Simulation summary

Crystal; Space group; Case; Theory; Remark; Result
SiSn; Fmmm; neutral Li interstitial, 48-atom cell; DFT (LDA); -; density of states within about 0.4 eV of the Fermi level 0.191 states/eV per atom
MnNiS4; C2/m; -; MS-PBEl; doubtful: it includes the strain energy of another functional's geometry; formation energy -0.36 eV per atom
monoclinic TiSc4O4Se4; C2/m, no. 12; -; vdW-DF-C09; doubtful: it includes the strain energy of another functional's geometry; formation energy -2.73 eV per atom
hexagonal Al2InP2As(10-10); P6_3mc, no. 186; 10.4 Å thick layer; MGGAC; -; calculated band gap 1.61 eV